First-principles data

r2SCAN+rVV10 predicts that a (100)-oriented surface of PdH₂S₄O₁₄ (P2₁/c) (H-terminated, with O beneath) has a γ_surf of 0.2 J m⁻². DFT (r2SCAN) gives a (010)-oriented surface of PrSn₂ (Cmmm) (Sn-terminated, with Pr beneath) a γ_surf of 0.8 J m⁻². DFT (r2SCAN) gives a (101)-oriented surface of La₅Sn₃O (I4/mcm) (terminated by a half layer of La, with Sn beneath) a γ_surf of 0.9 J m⁻². DFT (r2SCAN) predicts that a (201)-oriented surface of Sr₂ZnGe₂OS₆ (P4̄2₁m) (S-terminated, with S beneath) has a γ_surf of 0.5 J m⁻². DFT (r2SCAN) predicts that a (111)-oriented surface of CsCl-type HoAu (terminated by a half layer of Au, with Ho beneath) has a γ_surf of 1.2 J m⁻². r2SCAN+rVV10 gives the (210) surface of rock-salt CaTe (Fm-3m) (ending in half a plane of CaTe over CaTe) a γ_surf of 0.7 J m⁻². r2SCAN+rVV10 predicts that a (102̄)-oriented surface of Ge₃SbSe₆ (P2₁/m) (Se-terminated, with SbSe₂ beneath) has a γ_surf of 0.2 J m⁻². DFT (r2SCAN) predicts that a (100)-oriented surface of MgZrN₂ (I4₁/amd) (MgZrN₂-terminated, with MgZrN₂ beneath) has a γ_surf of 1.3 J m⁻².